Calculated properties

ordered NaCl0.8Br0.2 (R-3m), +2.4% (11-20) biaxial strain, out-of-plane dimension fixed
functional: PET-OMat-S (machine-learned potential)
energy relative to the unstrained cell: 4.223 meV/atom
mean in-plane stress, positive in tension: 1.119 GPa

In5GaN6 (Pmm2), biaxially strained by +4.5% in the (001) plane
functional: GFN1-xTB (tight binding)
energy relative to the unstrained cell: 21.32 meV/atom
mean in-plane stress, positive in tension: 4.518 GPa

MoGeSi (Cmcm), -1% biaxial strain in the (010) plane
functional: PET-MAD-S 1.6 (machine-learned potential)
energy relative to the unstrained cell: 3.831 meV/atom
mean in-plane stress, positive in tension: -4.347 GPa

CdGa2GeN4 (I-4), +1.5% biaxial strain in the (001) plane, other dimensions held
functional: SevenNet-l3i5 (machine-learned potential)
energy relative to the unstrained cell: 6.194 meV/atom
mean in-plane stress, positive in tension: 5.065 GPa

Ga2Al2P3As (Pm), uniaxial ε_[100] = +3.6%, ε⊥ = 0
functional: PET-MAD-S 1.6 (machine-learned potential)
energy relative to the unstrained cell: 11.78 meV/atom
uniaxial stress, positive in tension: 4.874 GPa

Ti3TaNb4Ru8 (P4mm), +1% (100) biaxial strain, out-of-plane dimension fixed
functional: DFT-r2SCAN
remark: doubtful
energy relative to the unstrained cell: 4.567 meV/atom

SnSi2Ge3 (C222), +2% (001) biaxial strain, out-of-plane dimension fixed
functional: GFN1-xTB (tight binding)
energy relative to the unstrained cell: 9.479 meV/atom
mean in-plane stress, positive in tension: 2.951 GPa

Pb3STe2 (I4/mmm), under uniaxial strain of +1.2% in the [001] direction
functional: DFT-PBE
energy relative to the unstrained cell: 1.456 meV/atom
uniaxial stress, positive in tension: 1.140 GPa

pre-perovskite PbTiO3 (I4/m), +1.5% (001) biaxial strain, out-of-plane dimension fixed
functional: PET-MAD-S 1.6 (machine-learned potential)
energy relative to the unstrained cell: 2.322 meV/atom
mean in-plane stress, positive in tension: 1.601 GPa

In3GaN4 (Pm), +2% biaxial strain in the (001) plane
functional: GFN1-xTB (tight binding)
energy relative to the unstrained cell: 5.530 meV/atom
mean in-plane stress, positive in tension: 2.699 GPa

Ba2HfZrO6 (P4/mmm), -1.5% uniaxial strain along [110]
functional: SevenNet-0 (machine-learned potential)
energy relative to the unstrained cell: 2.448 meV/atom
uniaxial stress, positive in tension: -3.460 GPa

CoNiAl2 (Cmmm), +1% (001) biaxial strain, out-of-plane dimension fixed
functional: PET-OMat-S (machine-learned potential)
energy relative to the unstrained cell: 2.518 meV/atom
mean in-plane stress, positive in tension: 3.327 GPa

Hf2MoN3 (P-3m1), +2.4% (0001) biaxial strain, out-of-plane dimension fixed
functional: PET-OMAD-S (machine-learned potential)
energy relative to the unstrained cell: 23.93 meV/atom
mean in-plane stress, positive in tension: 13.70 GPa

MgCdGa4O8 (F-43m), under uniaxial strain of +2% in the [110] direction
functional: GFN1-xTB (tight binding)
energy relative to the unstrained cell: 1.192 meV/atom
uniaxial stress, positive in tension: 1.636 GPa

tetragonal Mn2Sb (P4/nmm), biaxially strained by -1.6% in the (001) plane
functional: SevenNet-l3i5 (machine-learned potential)
energy relative to the unstrained cell: 5.020 meV/atom
mean in-plane stress, positive in tension: -3.099 GPa

ordered GeS0.5Te0.5 (Cm), biaxially strained by -1% in the (001) plane
functional: DFT-PBE
energy relative to the unstrained cell: 0.901 meV/atom
mean in-plane stress, positive in tension: -0.584 GPa